{"compound": "cassiterite (tin dioxide)", "system": "Mn at the Sn position (MnSn), charge 0, spin 3/2, about D2h symmetry, nucleus: Sn with 6 O at 2.06 to 2.09 Å, 3.69 Å from the atom with the most spin, mean of 4 alike", "method": "HSE06 hybrid DFT", "net spin on the atom (in its Voronoi cell) [electrons]": 0.001, "net s spin on the atom (in its PAW sphere) [electrons]": 0.002, "net p spin on the atom (in its PAW sphere) [electrons]": 0.001, "net d spin on the atom (in its PAW sphere) [electrons]": -0.001}
{"compound": "4H-silicon carbide", "system": "complex formed by Al at the Si position and B at the C position (AlSi–BC), 4H polytype, charge -1, spin 1/2, on the hexagonal site of Si and the quasi-cubic site of C, about Cs symmetry, nucleus: Si with 3 C at 1.89 to 1.91 Å and 1 B at 1.91 Å, 1.91 Å from the atom with the most spin, mean of 2 alike", "method": "DD-PBE0 on HSE06 geometries", "net spin on the atom (in its Voronoi cell) [electrons]": 0.019}